First-principles data

Compound; Space group; Case; Theory; Remark; (+3/+1) charge transition level above the VBM at -1.5% hydrostatic volume change [eV]; (+3/+1) charge transition level above the VBM at +1.5% hydrostatic volume change [eV]; (+3/+1) charge transition level above the VBM at -2% biaxial strain in the (001) plane [eV]; (+3/+1) charge transition level above the VBM at +2% biaxial strain in the (001) plane [eV]; Fermi level above EV at which the stable charge state changes between +3 and +1, at -1% strain under uniaxial stress along [100] [eV]; Fermi level above EV at which the stable charge state changes between +3 and +1, at +1% strain under uniaxial stress along [100] [eV]
monoclinic hafnium dioxide; P21/c; sulfur-for-oxygen substitution complexed with hydrogen at an interstitial site, ground-state configuration in each charge state; HSE; not checked against measurements; 1.809; 1.898; 1.996; 1.791; 1.850; 1.853